Relaxed structures from a DFT study of interstitial Zn at the P core of the 30° Shockley partial in GaP (F-43m)

They can include metastable forms and reference structures, such as a clean host or a free molecule. Learned potentials proposed many of the starting structures, and made any amorphous part.

The defect in the dipole's cell (Ga288P288Zn, charge +2), relaxed in r2SCAN:
577
Lattice="20.6184 -18.908 0.9328 19.5518 18.908 -0.8187 0 0 15.4207" pbc="T T T"
P 12.015 9.036 -0.341
Ga 27.622 9.831 -0.277
P 16.535 5.894 -0.175
Ga 25.433 6.684 -0.183
P 18.739 9.034 -0.159
P 25.411 9.037 -0.197
Ga 14.258 9.818 -0.229
Ga 20.966 9.817 -0.15
P 14.282 12.189 -0.21
P 21.072 2.742 -0.06
Ga 16.601 3.538 -0.108
Ga 23.28 3.535 -0.076
P 23.223 5.89 -0.138
Ga 18.765 6.675 -0.141
P 20.968 12.176 -0.122
Ga 16.525 12.967 -0.136
Ga 23.189 12.961 -0.146
P 16.582 15.331 -0.061
P 23.21 15.32 -0.076
Ga 14.63 0.395 0.049
Ga 18.826 16.132 -0.031
P 12.471 -0.441 0.121
Ga 21.193 0.386 0.051
Ga 12.497 -2.804 0.27
Ga 25.816 -2.764 0.255
P 28.165 -6.686 0.399
Ga 10.317 -6.053 0.448
P 10.348 -3.738 0.446
P 30.425 -3.475 0.422
Ga 30.404 -5.868 0.495
P 8.072 -6.736 0.57
Ga 5.865 -2.789 0.686
Ga 32.692 -2.712 0.812
P 5.909 -0.414 0.823
Ga 3.757 0.421 0.921
P 39.608 -0.405 1.037
Ga 37.409 0.403 1.089
P 32.842 -0.352 1.183
P 4.055 2.769 1.151
Ga 6.326 3.538 1.215
P 6.384 5.9 1.319
Ga 33.161 3.622 1.436
P 33.203 5.963 1.473
Ga 8.64 6.651 1.5
P 9.203 -0.59 1.602
P 10.988 2.697 1.623
P 30.951 2.895 1.621
Ga 28.747 6.751 1.628
P 28.743 9.088 1.636
Ga 10.894 9.843 1.563
Ga 13.219 3.525 1.733
P 13.165 5.887 1.659
P 26.555 5.912 1.736
Ga 15.402 6.674 1.737
P 15.386 9.037 1.711
Ga 24.299 9.819 1.74
P 17.731 2.747 1.843
Ga 26.596 3.555 1.808
P 19.887 5.89 1.796
Ga 22.107 6.676 1.79
P 22.08 9.033 1.775
Ga 17.621 9.818 1.765
P 17.635 12.181 1.793
P 24.295 12.175 1.766
Ga 19.866 12.968 1.815
P 28.88 -0.398 1.934
P 24.4 2.748 1.857
Ga 19.951 3.533 1.857
P 19.911 15.33 1.889
Ga 22.138 16.132 1.876
P 15.679 -0.402 2.018
P 22.317 -0.407 1.993
Ga 11.313 0.376 1.979
Ga 17.884 0.393 1.989
Ga 24.515 0.391 1.977
P 18.005 -16.141 2.106
Ga 20.234 -15.341 2.078
P 20.235 -3.546 2.112
Ga 15.788 -2.759 2.13
Ga 22.456 -2.764 2.121
P 20.296 -12.982 2.158
Ga 15.87 -12.172 2.216
Ga 22.529 -12.198 2.172
P 15.871 -9.82 2.241
P 22.55 -9.837 2.202
Ga 24.786 -9.061 2.249
Ga 18.094 -9.04 2.2
P 18.07 -6.684 2.186
P 24.777 -6.697 2.226
Ga 20.293 -5.904 2.174
P 13.58 -3.558 2.214
P 26.969 -3.548 2.216
Ga 30.929 0.634 2.236
Ga 13.62 -5.916 2.258
Ga 27.011 -5.913 2.299
Ga 9.186 -2.891 2.297
Ga 29.194 -2.728 2.264
P 29.279 -9.875 2.395
Ga 11.422 -9.069 2.368
P 11.412 -6.724 2.391
P 31.533 -6.681 2.451
Ga 6.959 -5.956 2.513
Ga 33.784 -5.922 2.641
P 6.97 -3.602 2.568
P 33.838 -3.554 2.715
Ga 7.19 0.402 2.654
Ga 36.103 -2.78 2.809
P 2.71 -0.407 2.845
Ga 0.518 0.406 2.891
P 36.325 -0.418 3.002
Ga 34.142 0.375 3.078
P 7.492 2.716 3.138
P 34.25 2.759 3.307
Ga 32.098 6.736 3.419
Ga 9.778 3.44 3.475
P 9.774 5.83 3.459
P 29.861 6.028 3.544
P 12.016 9.034 3.514
Ga 29.88 3.709 3.558
Ga 12.014 6.654 3.562
Ga 14.258 9.816 3.627
Ga 27.629 9.845 3.581
P 14.28 12.186 3.645
P 14.363 2.741 3.701
P 27.729 2.762 3.716
Ga 16.596 3.532 3.75
P 16.532 5.891 3.682
P 23.229 5.894 3.718
Ga 18.763 6.675 3.715
Ga 25.44 6.692 3.668
P 18.74 9.035 3.697
P 25.416 9.046 3.658
Ga 20.968 9.821 3.705
P 20.976 12.183 3.733
Ga 16.522 12.963 3.723
Ga 23.201 12.973 3.709
P 21.078 2.745 3.797
Ga 23.285 3.537 3.778
P 16.576 15.327 3.802
P 23.244 15.337 3.778
Ga 18.815 16.128 3.83
P 19.013 -0.401 3.921
P 25.613 -0.408 3.931
Ga 14.53 0.392 3.92
Ga 21.216 0.389 3.913
Ga 27.8 0.384 3.874
P 21.328 -16.138 3.999
Ga 16.908 -15.338 4.05
Ga 23.569 -15.341 4.016
Ga 19.12 -2.758 4.031
P 12.294 -0.406 4.018
P 16.966 -12.978 4.124
P 23.64 -12.982 4.102
Ga 19.19 -12.19 4.094
P 19.202 -9.83 4.124
Ga 21.431 -9.049 4.126
P 21.414 -6.689 4.11
Ga 16.96 -5.903 4.115
Ga 23.644 -5.913 4.138
P 23.589 -3.553 4.07
P 16.908 -3.547 4.056
Ga 12.453 -2.767 4.131
Ga 25.813 -2.762 4.108
Ga 25.884 -12.207 4.169
P 25.916 -9.839 4.189
Ga 14.765 -9.043 4.18
P 14.744 -6.691 4.171
P 28.171 -6.677 4.249
P 30.44 -3.454 4.25
P 12.55 -9.835 4.264
Ga 28.16 -9.059 4.296
Ga 10.275 -5.918 4.313
Ga 30.41 -5.85 4.339
P 10.232 -3.527 4.322
Zn 9.191 -0.56 4.336
P 8.066 -6.713 4.428
Ga 5.919 -2.781 4.541
Ga 32.73 -2.747 4.645
P 6.103 -0.406 4.649
Ga 31.014 0.63 4.732
Ga 3.87 0.4 4.762
P 39.582 -0.41 4.914
P 33.063 -0.416 5.022
Ga 37.397 0.404 4.963
P 4.073 2.76 5
Ga 6.337 3.525 5.063
P 6.391 5.893 5.164
Ga 33.195 3.629 5.253
P 33.216 5.968 5.321
Ga 8.642 6.65 5.349
P 31.001 2.877 5.425
Ga 10.893 9.845 5.414
P 10.953 2.682 5.497
P 13.155 5.873 5.518
Ga 28.749 6.751 5.489
P 28.744 9.089 5.497
Ga 13.206 3.505 5.597
Ga 26.602 3.555 5.624
P 26.557 5.912 5.589
Ga 15.395 6.666 5.593
Ga 22.107 6.675 5.643
P 15.383 9.031 5.567
P 22.078 9.032 5.63
Ga 17.619 9.814 5.621
Ga 24.296 9.815 5.595
P 17.635 12.178 5.649
P 24.289 12.169 5.626
P 17.734 2.748 5.697
P 24.405 2.748 5.712
Ga 19.952 3.534 5.711
P 19.887 5.891 5.65
Ga 19.867 12.967 5.669
P 19.915 15.33 5.741
Ga 22.142 16.135 5.725
P 15.689 -0.405 5.838
P 29.085 -0.341 5.773
Ga 17.89 0.394 5.824
Ga 24.524 0.392 5.846
Ga 20.23 -15.337 5.936
P 22.323 -0.405 5.866
P 18.002 -16.138 5.959
P 20.295 -12.978 6.013
Ga 22.528 -12.19 6.029
P 18.073 -6.681 6.046
Ga 20.296 -5.901 6.032
P 13.582 -3.564 6.041
P 20.239 -3.543 5.974
Ga 15.788 -2.761 5.972
Ga 22.46 -2.762 5.98
Ga 11.196 0.379 6.016
Ga 15.88 -12.167 6.065
P 15.876 -9.816 6.099
P 22.553 -9.829 6.057
Ga 24.79 -9.052 6.105
Ga 18.098 -9.037 6.057
P 24.788 -6.686 6.08
Ga 13.624 -5.92 6.099
Ga 27.025 -5.898 6.148
P 26.998 -3.527 6.061
Ga 29.229 -2.69 6.095
P 29.28 -9.875 6.247
Ga 11.423 -9.071 6.192
P 11.415 -6.728 6.195
P 31.531 -6.678 6.301
Ga 6.952 -5.967 6.381
Ga 9.156 -2.893 6.382
Ga 33.784 -5.934 6.501
P 6.945 -3.619 6.455
P 33.838 -3.566 6.577
Ga 36.099 -2.779 6.673
P 2.726 -0.403 6.669
Ga 0.531 0.406 6.729
Ga 7.068 0.409 6.693
P 36.31 -0.413 6.89
Ga 34.142 0.436 6.931
P 7.46 2.735 7.01
P 9.161 -0.587 7.063
P 34.26 2.791 7.156
Ga 9.759 3.455 7.346
Ga 29.882 3.637 7.349
P 9.766 5.839 7.316
Ga 32.101 6.747 7.262
P 29.882 5.976 7.388
Ga 12.01 6.656 7.417
P 12.015 9.036 7.367
Ga 27.622 9.83 7.44
P 16.534 5.895 7.537
Ga 25.435 6.683 7.52
P 25.411 9.036 7.514
Ga 14.259 9.814 7.484
P 14.282 12.184 7.505
P 14.377 2.738 7.557
P 27.72 2.784 7.563
Ga 16.6 3.538 7.603
Ga 23.283 3.536 7.628
P 23.224 5.891 7.573
Ga 18.763 6.675 7.57
P 18.738 9.034 7.553
Ga 20.964 9.817 7.56
P 20.967 12.176 7.59
Ga 16.525 12.964 7.579
Ga 23.188 12.961 7.566
P 23.209 15.32 7.637
Ga 27.895 0.437 7.659
P 21.074 2.743 7.653
P 16.583 15.33 7.66
Ga 18.827 16.13 7.688
P 12.465 -0.443 7.844
P 18.985 -0.399 7.783
P 25.7 -0.398 7.771
Ga 14.625 0.393 7.763
Ga 21.197 0.387 7.772
P 21.332 -16.138 7.85
Ga 16.928 -15.329 7.907
Ga 23.575 -15.342 7.865
P 16.894 -3.541 7.914
P 23.609 -3.543 7.923
Ga 19.11 -2.755 7.887
P 16.972 -12.972 7.979
P 23.642 -12.982 7.952
Ga 19.197 -12.185 7.95
Ga 25.889 -12.215 8.02
P 19.209 -9.827 7.98
P 25.916 -9.844 8.043
Ga 14.757 -9.038 8.033
Ga 21.437 -9.044 7.982
P 14.732 -6.685 8.029
P 21.423 -6.684 7.965
Ga 16.951 -5.899 7.971
Ga 23.654 -5.906 7.992
Ga 12.494 -2.807 7.983
Ga 25.839 -2.758 7.954
P 12.534 -9.815 8.117
Ga 28.159 -9.065 8.15
P 28.168 -6.682 8.103
P 30.422 -3.469 8.102
Ga 10.316 -6.055 8.162
Ga 30.406 -5.867 8.194
P 10.346 -3.74 8.175
P 8.071 -6.737 8.284
Ga 5.863 -2.788 8.404
Ga 32.695 -2.783 8.489
P 5.905 -0.413 8.55
Ga 3.754 0.422 8.641
P 32.961 -0.408 8.809
P 39.612 -0.408 8.777
Ga 37.418 0.405 8.825
P 4.056 2.771 8.863
Ga 6.329 3.535 8.931
P 6.384 5.898 9.03
Ga 33.221 3.643 9.105
Ga 30.98 0.641 9.213
P 33.213 5.976 9.17
Ga 8.639 6.65 9.21
P 10.984 2.689 9.333
P 30.993 2.921 9.303
Ga 28.76 6.727 9.332
P 28.749 9.07 9.349
Ga 10.893 9.84 9.271
P 9.191 -0.61 9.391
Ga 13.213 3.522 9.443
P 13.162 5.885 9.369
P 26.559 5.913 9.443
Ga 15.399 6.672 9.449
P 15.384 9.036 9.425
Ga 24.296 9.815 9.449
Ga 26.594 3.562 9.484
P 19.884 5.889 9.506
Ga 22.104 6.675 9.498
P 22.077 9.031 9.485
Ga 17.62 9.817 9.478
P 17.634 12.18 9.507
P 24.292 12.17 9.476
Ga 19.866 12.967 9.528
P 17.727 2.746 9.554
P 24.405 2.747 9.562
Ga 19.947 3.533 9.566
P 19.914 15.329 9.605
Ga 22.142 16.13 9.592
P 15.66 -0.401 9.739
P 22.347 -0.403 9.703
P 28.995 -0.388 9.691
Ga 11.291 0.363 9.703
Ga 17.869 0.392 9.703
Ga 24.555 0.393 9.677
P 18.01 -16.137 9.819
Ga 20.24 -15.339 9.793
P 20.244 -3.542 9.822
Ga 15.784 -2.759 9.841
Ga 22.467 -2.761 9.829
P 20.298 -12.979 9.87
Ga 15.884 -12.165 9.919
Ga 22.532 -12.194 9.884
P 15.875 -9.816 9.949
P 22.554 -9.832 9.913
Ga 18.098 -9.037 9.909
P 18.075 -6.681 9.896
P 24.786 -6.689 9.935
Ga 20.299 -5.9 9.884
P 13.578 -3.562 9.926
P 26.993 -3.535 9.923
Ga 24.791 -9.056 9.959
Ga 13.618 -5.919 9.968
Ga 27.023 -5.908 10.006
Ga 9.186 -2.892 10.034
Ga 29.236 -2.756 9.979
P 29.278 -9.875 10.105
Ga 11.422 -9.072 10.076
P 11.41 -6.728 10.105
P 31.529 -6.682 10.158
Ga 6.955 -5.961 10.225
P 6.97 -3.613 10.277
Ga 33.78 -5.931 10.355
P 33.824 -3.556 10.429
Ga 7.21 0.384 10.374
Ga 36.089 -2.782 10.522
P 2.719 -0.409 10.571
Ga 0.525 0.405 10.621
P 36.259 -0.409 10.722
Ga 34.089 0.455 10.78
P 7.495 2.707 10.85
P 34.248 2.803 11.019
Ga 32.108 6.727 11.126
Ga 9.778 3.439 11.187
P 9.774 5.829 11.169
P 12.015 9.034 11.225
Ga 29.847 3.651 11.259
P 29.879 5.98 11.251
Ga 12.013 6.653 11.272
Ga 14.256 9.819 11.34
Ga 27.63 9.837 11.288
P 14.354 2.738 11.412
P 27.698 2.783 11.429
P 16.529 5.888 11.392
P 23.227 5.894 11.425
Ga 18.76 6.672 11.426
Ga 25.437 6.691 11.375
P 18.739 9.032 11.408
P 25.415 9.044 11.367
Ga 20.967 9.818 11.416
P 14.275 12.192 11.362
P 20.977 12.18 11.444
Ga 16.519 12.967 11.434
Ga 23.202 12.969 11.42
P 21.076 2.744 11.503
Ga 16.589 3.528 11.461
Ga 23.282 3.538 11.482
P 16.567 15.333 11.514
P 23.251 15.333 11.489
Ga 18.81 16.129 11.542
P 19.011 -0.402 11.624
P 25.664 -0.408 11.637
Ga 14.488 0.388 11.637
Ga 21.214 0.389 11.611
Ga 27.838 0.443 11.591
P 21.33 -16.138 11.714
Ga 23.573 -15.342 11.73
Ga 19.12 -2.759 11.739
P 12.252 -0.422 11.732
Ga 16.929 -15.327 11.763
P 16.966 -12.97 11.836
P 23.64 -12.982 11.814
Ga 19.194 -12.186 11.805
P 19.204 -9.827 11.835
Ga 21.434 -9.046 11.837
P 21.419 -6.685 11.82
Ga 16.958 -5.905 11.824
Ga 23.65 -5.91 11.848
P 16.907 -3.548 11.765
P 23.601 -3.547 11.779
Ga 12.445 -2.775 11.841
Ga 25.832 -2.768 11.819
Ga 25.884 -12.209 11.881
P 25.914 -9.841 11.9
Ga 14.764 -9.047 11.889
P 14.742 -6.696 11.881
P 12.548 -9.844 11.972
Ga 28.157 -9.066 12.007
P 28.165 -6.684 11.962
Ga 10.267 -5.912 12.022
P 10.233 -3.532 12.032
P 30.422 -3.482 11.979
P 8.064 -6.721 12.137
Ga 30.406 -5.88 12.058
Ga 5.929 -2.791 12.25
Ga 32.692 -2.775 12.356
P 6.156 -0.424 12.355
Ga 3.921 0.396 12.463
P 39.551 -0.407 12.625
P 32.933 -0.398 12.681
Ga 37.355 0.408 12.683
P 4.085 2.758 12.71
Ga 6.346 3.526 12.773
P 6.393 5.893 12.875
Ga 33.21 3.64 12.988
P 33.208 5.974 13.041
Ga 8.644 6.65 13.06
Ga 10.894 9.841 13.128
Ga 30.957 0.643 13.171
P 10.948 2.672 13.208
P 30.981 2.925 13.185
P 13.153 5.872 13.229
Ga 28.753 6.734 13.197
P 28.746 9.075 13.199
Ga 13.197 3.503 13.306
P 26.552 5.917 13.298
Ga 15.393 6.665 13.304
P 15.382 9.031 13.277
P 22.077 9.029 13.339
Ga 17.619 9.814 13.33
Ga 24.295 9.812 13.305
P 24.289 12.165 13.336
P 17.732 2.746 13.405
P 24.392 2.747 13.417
Ga 19.951 3.532 13.419
Ga 26.579 3.567 13.361
P 19.886 5.888 13.359
Ga 22.106 6.673 13.353
P 17.635 12.179 13.357
Ga 19.868 12.967 13.377
P 19.918 15.33 13.447
Ga 22.146 16.135 13.43
P 15.681 -0.406 13.539
Ga 17.883 0.391 13.526
Ga 24.513 0.391 13.54
Ga 20.229 -15.339 13.649
P 22.316 -0.408 13.557
P 28.966 -0.397 13.563
P 17.994 -16.137 13.678
P 20.292 -12.98 13.726
Ga 22.526 -12.192 13.74
Ga 20.294 -5.904 13.742
P 13.581 -3.567 13.749
P 20.237 -3.546 13.68
Ga 15.785 -2.763 13.681
Ga 22.458 -2.765 13.686
Ga 11.178 0.359 13.716
Ga 15.879 -12.167 13.782
P 15.872 -9.818 13.81
P 22.55 -9.831 13.768
Ga 24.788 -9.056 13.817
Ga 18.096 -9.039 13.768
P 18.071 -6.683 13.755
P 24.782 -6.691 13.792
Ga 13.621 -5.923 13.809
P 26.985 -3.539 13.785
Ga 11.422 -9.076 13.902
P 11.412 -6.732 13.9
Ga 27.019 -5.912 13.867
Ga 29.228 -2.763 13.854
P 29.28 -9.876 13.959
P 31.529 -6.682 14.02
Ga 6.951 -5.97 14.088
Ga 9.162 -2.889 14.064
Ga 33.776 -5.917 14.215
P 6.953 -3.625 14.165
P 33.813 -3.541 14.301
Ga 36.079 -2.775 14.382
P 2.743 -0.402 14.359
Ga 0.54 0.405 14.422
Ga 7.092 0.4 14.39
P 36.224 -0.403 14.593
P 9.177 -0.601 14.696
Ga 34.033 0.442 14.717
P 7.463 2.73 14.723
P 34.235 2.796 14.894
P 9.767 5.839 15.027
Ga 32.092 6.743 14.993
Ga 9.758 3.456 15.052
P 29.867 5.983 15.108
Ga 12.011 6.656 15.128
Ga 29.847 3.648 15.156
P 14.377 2.739 15.265
P 27.689 2.78 15.281
Ga 27.795 0.433 15.446
P 18.983 -0.401 15.482
P 25.623 -0.407 15.478
P 21.335 -16.14 15.559
Ga 16.912 -15.333 15.626
Ga 23.578 -15.346 15.572
P 23.592 -3.552 15.634
P 16.893 -3.544 15.621
Ga 19.109 -2.757 15.595
P 16.963 -12.975 15.695
P 23.642 -12.986 15.661
Ga 19.19 -12.19 15.663
Ga 25.888 -12.216 15.729
P 19.203 -9.831 15.691
Ga 14.754 -9.041 15.747
Ga 21.432 -9.049 15.693
P 14.73 -6.686 15.739
P 21.416 -6.69 15.676
Ga 16.95 -5.901 15.681
Ga 23.645 -5.913 15.704
P 12.531 -9.817 15.83
P 25.915 -9.847 15.754
Ga 28.158 -9.067 15.862
